Simulation summary

Within mBEEF, trigonal Pd3V2S8 (P-3m1, #164) is found to have a calculated smallest direct gap of 1.803 eV.